Calculated properties

Calculations on an O atom (bonded to 1 In and 2 Ga; 3.28 Å from the defect) at an O vacancy (charge 0; the missing O was bonded to 2 In and 1 Ga; nearest metals Ga at 1.7 Å, In at 2.0 Å, In at 2.5 Å, Zn at 2.9 Å and In at 3.0 Å) in amorphous InGaZnO4 cooled from the melt at 270 K/ps with r2SCAN (remark: not checked against measurements; a learned potential made the glass; with the core hole its sign may differ) yield an initial-state contribution to the O 1s binding energy shift from the average over O atoms in the defect-free film of 0.21 eV and an initial-state ΔBE(O 1s) vs. the same atom without the defect of -0.07 eV. Calculations on Mo(CO)6 adsorbed on a full inhibitor layer of trimethoxy(phenyl)silane (bound by SiPh(OMe)3 + H* → SiC8H11O2* + CH4O; 2.1 per nm²) on a-SiO2 slab with 4.1 surface OH per nm² (lateral cell area: 1.45 nm²) with transition-state theory on HSE06-D3(BJ)//r2SCAN+rVV10 (remark: not checked against measurements; one patch of a glass that a learned potential made; the slab has a lower form; with estimated vibrations) yield an activation energy for molecular desorption from the Arrhenius equation at 250 °C of 0.57 eV, a log10 of the rate coefficient for molecular desorption in s⁻¹ at 150 °C of 9.5, a log10 of the rate coefficient for molecular desorption in s⁻¹ at 250 °C of 10.9 and a log10 of the rate coefficient for molecular desorption in s⁻¹ at 350 °C of 11.8. With ωB97M-V//ωB97X-D3(BJ), we obtain for gaseous Hf(OEt)⁺ (singlet, cation of: ethoxohafnium) a singlet–triplet electronic energy gap (ET − ES) of 0.65 eV. Calculations on a surface O atom (bonded to 2 Ir, and to Ta of the adsorbate; 0.5 Å above the adsorbate-free surface's top heavy atom) beside reacted Ta(NMe2)5 (split into C10H28N5Ta (on Ir and O) and 2 × H (on Ir)) on p(2×2)-O/Ir(111) (0.25 ML, fcc hollow) (adsorbed at a surface density of 0.98 × 10¹⁴ per cm²) with r2SCAN on r2SCAN+rVV10 geometries (remark: other products may be lower) yield a ground-state Bader charge of O of -1.04 e and an atoms-in-molecules (AIM) charge on O with the core vacancy present and its charge counted of -0.73 e. Calculations on TiSi2 (titanium disilicide) (space group Fddd) (C54-type structure, setting with b < a < c, sheared along [0-11] on the (011) plane, remaining stresses relaxed to zero) with PBEsol yield a Cauchy shear stress τ under 1.4% shear deformation of 1.92 GPa, a Cauchy shear stress τ under 3.5% shear deformation of 4.73 GPa, a Cauchy shear stress τ under 7% shear deformation of 9.01 GPa, a Cauchy shear stress τ under 10.5% shear deformation of 13.0 GPa, a Cauchy shear stress τ under 14% shear deformation of 16.4 GPa and a Cauchy shear stress τ under 17.5% shear deformation of 18.5 GPa. Calculations on SiHCl3 adsorbed on bare Co(0001) (coverage 1.19 per nm², intact) with r2SCAN+rVV10 (remark: at best metastable, as a reacted form is lower in r2SCAN+rVV10) yield an adsorbate charge state from Bader charge analysis (net charge, electron gain negative) of -0.04 e, a ΔΦ of -0.88 eV and an absolute value of the Hirshfeld magnetic moment on the adsorbate of 0.04 μB. With r2SCAN on HSE06 geometries, we obtain for a Hf interstitial in monoclinic hafnium dioxide (space group P2_1/c) (q = -1, S = 1/2, approximately C1 symmetry) a N↑ − N↓ summed over all Hf atoms of 0.70 electrons and a N↑ − N↓ summed over all O atoms of 0.30 electrons. Calculations on the gas-phase dissociative ionization e⁻ + InCl(OEt) → InCl + OEt⁺ (rearranged) + 2 e⁻ with PBE0-D3(BJ)//ωB97X-D3(BJ) (remark: not checked against measurements) yield a thermochemical threshold at 0 K of 7.37 eV. With B2GP-PLYP-D3(BJ)//ωB97X-D3(BJ), we obtain for gas-phase dissociative attachment (e + Hf(OH)4 → OH + Hf(OH)3⁻) (remark: not checked against measurements) a thermochemical threshold at 0 K of 5.20 eV. Calculations on Si (Fd-3m) with In on 1.85% of the Si sites (9.2×10²⁰ cm⁻³) (periodic array of neutral dopants, at the undoped r2SCAN lattice, no spin-orbit coupling) with r2SCAN (remark: not checked against measurements) yield an unfolded-band spectral weight at kF of 67 %, a fraction of the band's weight on indium at the Fermi surface of 14 % and a host band weight on the substitution site before doping (at the Fermi surface) of 1.9 %. Calculations on the reaction GaCl3(NH3)* + NH3(g) → GaCl3(NH3)2* at a top Ga atom (originally bonded to 3 O) on adsorbate-free β-Ga2O3(010) (lateral cell area of 1.37 nm²) with HSE06-D3(BJ)//r2SCAN+rVV10 (remark: not checked against measurements; a state may be metastable; the surface is metastable, as it has a lower form) yield a reaction energy for uptake of the ligand of -0.97 eV. With PBEsol, we obtain for rock salt ZnO with uncompensated vacancies on 2.08% of the O sites (no external stress, supercell composition Zn48O47) (remark: the same calculation in r2SCAN+rVV10 missed its lab check) an energy above the wurtzite phase of 230.0 meV per formula unit.